RuSi [Pm-3m, #221], Ir diffusing by the vacancy mechanism, Ru sublattice, paired with V_Ru, rich limits at the elemental references or the onset of spontaneous vacancy formation, other compounds not considered by DFT (r2SCAN) (remark: this method missed its lab check; an upper bound; diffusion in real samples may be far faster) -> activation energy of diffusion with equilibrium vacancies, Ru-rich 4.85 eV, activation energy of diffusion with equilibrium vacancies, Si-rich 4.58 eV
NbAl3 [I4/mmm, #139], Ti diffusing by the vacancy mechanism, Al sublattice, paired with V_Al, rich limits at the elemental references or the onset of spontaneous vacancy formation, other compounds not considered by optB86b-vdW on r2SCAN geometries (remark: the same calculation in r2SCAN missed its lab check; an upper bound; diffusion in real samples may be far faster) -> activation energy of diffusion with equilibrium vacancies, Nb-rich 2.64 eV, activation energy of diffusion with equilibrium vacancies, Al-rich 3.20 eV
Ti2AlN [P63/mmc], Zn migration by the vacancy mechanism, on Al's site, paired with a vacancy of Al by optB86b-vdW on r2SCAN geometries (remark: the same calculation in r2SCAN missed its lab check; diffusion in real samples may be far faster) -> equilibrium-vacancy diffusion activation energy with μ_Al set to bulk Al 3.87 eV
TaN [P-6m2, #187], Be diffusing by the vacancy mechanism, N sublattice, paired with V_N, rich limits at the elemental references or the onset of spontaneous vacancy formation, other compounds not considered by optB86b-vdW on r2SCAN geometries (remark: the same calculation in r2SCAN missed its lab check; may not be converged with the cell's size; diffusion in real samples may be far faster) -> activation energy of diffusion with equilibrium vacancies, Ta-rich 5.15 eV, activation energy of diffusion with equilibrium vacancies, N-rich 7.82 eV
TiSi [Pnma, #62], Ir diffusing by the vacancy mechanism, substituting for Ti, with an Ti vacancy partner, cell setting b < c < a, rich conditions bounded by the elemental phases or by spontaneous vacancy formation, other compounds neglected by optB86b-vdW on r2SCAN geometries (remark: the same calculation in r2SCAN missed its lab check; diffusion in real samples may be far faster) -> activation energy of diffusion with equilibrium vacancies, Ti-rich 5.93 eV, activation energy of diffusion with equilibrium vacancies, Si-rich 4.38 eV
MoP [P-6m2, #187], Au diffusing by the vacancy mechanism, P sublattice, paired with V_P, rich limits at the elemental references or the onset of spontaneous vacancy formation, other compounds not considered by DFT (r2SCAN) (remark: this method missed its lab check; diffusion in real samples may be far faster) -> activation energy of diffusion with equilibrium vacancies, Mo-rich 3.47 eV, activation energy of diffusion with equilibrium vacancies, P-rich 4.88 eV
Zr [P63/mmc], V migration by the vacancy mechanism, on Zr's site, paired with a vacancy of Zr by DFT (r2SCAN) (remark: this method missed its lab check on differences between solutes) -> diffusion activation energy at the equilibrium vacancy concentration 2.88 eV, activation energy of diffusion at a fixed vacancy concentration 0.59 eV
Re [P6_3/mmc, #194], vanadium diffusing by the vacancy mechanism, substituting for Re, as a complex with a vacant Re site by RPBE on r2SCAN geometries (remark: the same calculation in r2SCAN missed its lab check on differences between solutes) -> diffusion activation energy at the equilibrium vacancy concentration 4.45 eV, activation energy of diffusion at a fixed vacancy concentration 1.32 eV
RhSi [Pnma, #62], Pd diffusing by the vacancy mechanism, Rh sublattice, paired with V_Rh, lattice parameters b < a < c, rich limits at the elemental references or the onset of spontaneous vacancy formation, other compounds not considered by DFT (r2SCAN) (remark: this method missed its lab check; an upper bound; diffusion in real samples may be far faster) -> activation energy of diffusion with equilibrium vacancies, Rh-rich 5.86 eV, activation energy of diffusion with equilibrium vacancies, Si-rich 4.17 eV
MoC [P-6m2, #187], Rh diffusing by the vacancy mechanism, Mo sublattice, paired with V_Mo, rich limits at the elemental references or the onset of spontaneous vacancy formation, other compounds not considered by optB86b-vdW on r2SCAN geometries (remark: the same calculation in r2SCAN missed its lab check; diffusion in real samples may be far faster) -> activation energy of diffusion with equilibrium vacancies, Mo-rich 8.99 eV, activation energy of diffusion with equilibrium vacancies, C-rich 8.54 eV
ZrSi2 [Cmcm, #63], Ga diffusing by the vacancy mechanism, Si-site substitution with a V_Si partner, c < a < b setting, rich conditions bounded by elemental references or zero vacancy formation energy, other phases neglected by optB86b-vdW on r2SCAN geometries (remark: the same calculation in r2SCAN missed its lab check; diffusion in real samples may be far faster) -> activation energy of diffusion with equilibrium vacancies, Zr-rich 1.21 eV, activation energy of diffusion with equilibrium vacancies, Si-rich 2.21 eV
Pd2Si [P-62m, #189], Zn diffusing by the vacancy mechanism, Pd sublattice, paired with V_Pd, rich limits at the elemental references or the onset of spontaneous vacancy formation, other compounds not considered by optB86b-vdW on r2SCAN geometries (remark: the same calculation in r2SCAN missed its lab check; diffusion in real samples may be far faster) -> activation energy of diffusion with equilibrium vacancies, Pd-rich 2.68 eV, activation energy of diffusion with equilibrium vacancies, Si-rich 1.67 eV
TiSi2 [Fddd, #70], Ir diffusing by the vacancy mechanism, starting from Ir_Si + V_Si, lowest-energy pair with Ir moved to the Ti site, axes a < b < c, rich limits from the elemental phases or spontaneous vacancy formation, competing compounds ignored by optB86b-vdW on r2SCAN geometries (remark: the same calculation in r2SCAN missed its lab check; diffusion in real samples may be far faster) -> activation energy of diffusion with equilibrium vacancies, Ti-rich 1.83 eV, activation energy of diffusion with equilibrium vacancies, Si-rich 2.65 eV
RuTi [Pm-3m], Mn migration by the vacancy mechanism, on Ti's site, paired with a vacancy of Ti, rich limits set by the pure elements or spontaneous vacancies, ignoring other compounds by RPBE on r2SCAN geometries (remark: the same calculation in r2SCAN missed its lab check; may not be converged with the cell's size; an upper bound; a lower path may be missing; diffusion in real samples may be far faster) -> activation energy of diffusion with equilibrium vacancies, Ru-rich 4.53 eV, activation energy of diffusion with equilibrium vacancies, Ti-rich 6.01 eV
WC [P-6m2], Sn migration by the vacancy mechanism, on W's site, paired with a vacancy of W, rich limits set by the pure elements or spontaneous vacancies, ignoring other compounds by DFT (r2SCAN) (remark: this method missed its lab check; diffusion in real samples may be far faster) -> activation energy of diffusion with equilibrium vacancies, W-rich 9.77 eV, activation energy of diffusion with equilibrium vacancies, C-rich 9.31 eV
MoSi2 [I4/mmm, #139], vanadium diffusing by the vacancy mechanism, Mo sublattice, paired with V_Mo, rich limits at the elemental references or the onset of spontaneous vacancy formation, other compounds not considered by DFT (r2SCAN) (remark: this method missed its lab check; may not be converged with the cell's size; an upper bound; diffusion in real samples may be far faster) -> activation energy of diffusion with equilibrium vacancies, Mo-rich 10.31 eV, activation energy of diffusion with equilibrium vacancies, Si-rich 8.90 eV
VN [P-6m2, #187], Os diffusing by the vacancy mechanism, N sublattice, paired with V_N, rich limits at the elemental references or the onset of spontaneous vacancy formation, other compounds not considered by DFT (r2SCAN) (remark: this method missed its lab check; diffusion in real samples may be far faster) -> activation energy of diffusion with equilibrium vacancies, V-rich 3.12 eV, activation energy of diffusion with equilibrium vacancies, N-rich 5.83 eV
OsAl [Pm-3m], In migration by the vacancy mechanism, on Al's site, paired with a vacancy of Al, rich limits set by the pure elements or spontaneous vacancies, ignoring other compounds by DFT (r2SCAN) (remark: this method missed its lab check; an upper bound; diffusion in real samples may be far faster) -> activation energy of diffusion with equilibrium vacancies, Os-rich 5.97 eV, activation energy of diffusion with equilibrium vacancies, Al-rich 6.85 eV
Ni2Al3 [P-3m1, #164], Li diffusing by the vacancy mechanism, Ni sublattice, paired with V_Ni, rich limits at the elemental references or the onset of spontaneous vacancy formation, other compounds not considered by optB86b-vdW on r2SCAN geometries (remark: the same calculation in r2SCAN missed its lab check; the whole cell distorts, so it may depend on the cell's size; diffusion in real samples may be far faster) -> activation energy of diffusion with equilibrium vacancies, Ni-rich 4.29 eV, activation energy of diffusion with equilibrium vacancies, Al-rich 2.75 eV
Hf [P6_3/mmc, #194], Cr diffusing by the vacancy mechanism, substituting for Hf, as a complex with a vacant Hf site by PBEsol on r2SCAN geometries (remark: the same calculation in r2SCAN missed its lab check on differences between solutes) -> diffusion activation energy at the equilibrium vacancy concentration 3.18 eV, activation energy of diffusion at a fixed vacancy concentration 0.83 eV
W [Pm-3n, #223], Na diffusing by the vacancy mechanism, substituting for W, as a complex with a vacant W site by RPBE on r2SCAN geometries (remark: the same calculation in r2SCAN missed its lab check on differences between solutes) -> diffusion activation energy at the equilibrium vacancy concentration 5.68 eV, activation energy of diffusion at a fixed vacancy concentration 2.21 eV
CoSi2 [Fm-3m, #225], Pd diffusing by the vacancy mechanism, solute Pd substituted for Si plus an Si vacancy as the starting pair, whose minimum-energy configuration has Pd on the Co site, rich conditions bounded by the pure elements or by vacancies forming spontaneously, ignoring competing phases by PBEsol on r2SCAN geometries (remark: the same calculation in r2SCAN missed its lab check; a structure wasn't relaxed in its final electronic state; an upper bound; diffusion in real samples may be far faster) -> activation energy of diffusion with equilibrium vacancies, Co-rich 2.64 eV, activation energy of diffusion with equilibrium vacancies, Si-rich 3.51 eV
W2C [P-31m, #162], Bi diffusing by the vacancy mechanism, W sublattice, paired with V_W, rich limits at the elemental references or the onset of spontaneous vacancy formation, other compounds not considered by DFT (r2SCAN) (remark: this method missed its lab check; diffusion in real samples may be far faster) -> activation energy of diffusion with equilibrium vacancies, W-rich 3.28 eV, activation energy of diffusion with equilibrium vacancies, C-rich 3.24 eV
TiC [Fm-3m, #225], Sn diffusing by the vacancy mechanism, C sublattice, paired with V_C, rich limits at the elemental references or the onset of spontaneous vacancy formation, other compounds not considered by PBEsol on r2SCAN geometries (remark: the same calculation in r2SCAN missed its lab check; diffusion in real samples may be far faster) -> activation energy of diffusion with equilibrium vacancies, Ti-rich 2.74 eV, activation energy of diffusion with equilibrium vacancies, C-rich 3.41 eV
Ti2CN [I41/amd], Mg migration by the vacancy mechanism, an ordered alloy, on Ti's site, paired with a vacancy of Ti by DFT (r2SCAN) (remark: this method missed its lab check; diffusion in real samples may be far faster) -> equilibrium-vacancy diffusion activation energy with μ_Ti set to bulk Ti 10.05 eV
V2AlC [P6_3/mmc, #194], Li diffusing by the vacancy mechanism, substituting for Al, as a complex with a vacant Al site by optB86b-vdW on r2SCAN geometries (remark: the same calculation in r2SCAN missed its lab check; diffusion in real samples may be far faster) -> equilibrium-vacancy diffusion activation energy with μ_Al set to bulk Al 3.79 eV
IrSi [Pnma, #62], Ca diffusing by the vacancy mechanism, Si sublattice, paired with V_Si, lattice parameters b < a < c, rich limits at the elemental references or the onset of spontaneous vacancy formation, other compounds not considered by PBEsol on r2SCAN geometries (remark: the same calculation in r2SCAN missed its lab check; the whole cell distorts, so it may depend on the cell's size; may not be converged with the cell's size; an upper bound; diffusion in real samples may be far faster) -> activation energy of diffusion with equilibrium vacancies, Ir-rich 2.72 eV, activation energy of diffusion with equilibrium vacancies, Si-rich 4.18 eV
TaC [Fm-3m], Be migration by the vacancy mechanism, on Ta's site, paired with a vacancy of Ta, rich limits set by the pure elements or spontaneous vacancies, ignoring other compounds by DFT (r2SCAN) (remark: this method missed its lab check; the lowest pair isn't fully relaxed; diffusion in real samples may be far faster) -> activation energy of diffusion with equilibrium vacancies, Ta-rich 6.85 eV, activation energy of diffusion with equilibrium vacancies, C-rich 6.22 eV
RhAl [Pm-3m, #221], Cd diffusing by the vacancy mechanism, Rh sublattice, paired with V_Rh, rich limits at the elemental references or the onset of spontaneous vacancy formation, other compounds not considered by PBEsol on r2SCAN geometries (remark: the same calculation in r2SCAN missed its lab check; may not be converged with the cell's size; an upper bound; diffusion in real samples may be far faster) -> activation energy of diffusion with equilibrium vacancies, Rh-rich 5.20 eV, activation energy of diffusion with equilibrium vacancies, Al-rich 3.26 eV
Ta2AlC [P6_3/mmc, #194], Y diffusing by the vacancy mechanism, Y substituting for Al together with an Al vacancy as the initial state, whose lowest-energy solute-vacancy complex places Y on an Ta site by optB86b-vdW on r2SCAN geometries (remark: the same calculation in r2SCAN missed its lab check; an upper bound; diffusion in real samples may be far faster) -> equilibrium-vacancy diffusion activation energy with μ_Al set to bulk Al 3.68 eV
Ru2Al3 [I4/mmm, #139], K diffusing by the vacancy mechanism, Al sublattice, paired with V_Al, rich limits at the elemental references or the onset of spontaneous vacancy formation, other compounds not considered by PBEsol on r2SCAN geometries (remark: the same calculation in r2SCAN missed its lab check; an upper bound; diffusion in real samples may be far faster) -> activation energy of diffusion with equilibrium vacancies, Ru-rich 2.97 eV, activation energy of diffusion with equilibrium vacancies, Al-rich 4.09 eV
ScAl [Pm-3m], Y migration by the vacancy mechanism, starting from Y on Al's site and a vacancy of Al, whose lowest pair has Y moved to Sc's site, rich limits set by the pure elements or spontaneous vacancies, ignoring other compounds by PBEsol on r2SCAN geometries (remark: the same calculation in r2SCAN missed its lab check; the whole cell distorts, so it may depend on the cell's size; an upper bound; diffusion in real samples may be far faster) -> activation energy of diffusion with equilibrium vacancies, Sc-rich 2.99 eV, activation energy of diffusion with equilibrium vacancies, Al-rich 3.93 eV